Computed values

formula  system  theory  remark  log10 of the rate constant of crossing the barrier in s⁻¹ (from the adsorbed state, 100 °C)  log10 of the rate constant of crossing the barrier in s⁻¹ (from the adsorbed state, 200 °C)  log10 of the rate constant of crossing the barrier in s⁻¹ (from the adsorbed state, 300 °C)  log10 of the rate constant of crossing the barrier in s⁻¹ (from the adsorbed state, 400 °C)
α-cristobalite SiO₂(101) surface with 4.9 single silanol groups/nm²  reaction O-GaEt2* + H2O2 → O-GaEt(OOH)* + C2H6 (co-reactant's ligand exchange; following O-H* + GaEt3 → O-GaEt2* + C2H6; the grafted Ga is bonded to one O and one OH of the surface), 1.63 nm² supercell  transition-state theory on RPBE//r2SCAN+rVV10  r2SCAN+rVV10 missed its lab check on barriers  -3.0  0.2  2.4  3.8